{"formula": "In3GaTeSe3", "sg": "Pmn21", "case": "neutral Se-on-Ga antisite, 32-atom cell", "xc": "DD-r2SCANH", "calculated largest energy gap near the Fermi level [eV]": 1.248, "calculated energy separation between the highest filled and lowest empty states [eV]": 1.248, "total spin magnetic moment of the cell [μB]": 1, "maximum local spin moment [μB]": 0.442}
{"formula": "double perovskite Ca2O6SbSc", "case": "As at the Sb position, on 1 of 4 sublattice sites", "xc": "DFT-r2SCAN", "cell length a [angstrom]": 5.464, "unit cell dimension b [angstrom]": 5.599, "c [angstrom]": 9.522, "mean dopant-site bond length (CN = 6) [angstrom]": 1.864, "ΔV_atom/V_atom [%]": -1.891}
{"formula": "Al5N6Sc", "sg": "P31m, no. 157", "case": "neutral O interstitial, vs. pure elements, 36 atoms/cell", "xc": "DFT (LDA)", "remark": "doubtful: it includes the strain energy of another functional's geometry", "formation energy [eV]": 0.2}
{"formula": "Cu2IrNiSc4", "sg": "R-3m, no. 166", "xc": "v2-sregTM", "average DOS within approximately ±0.4 eV of the Fermi level [states/eV per atom]": 0.674}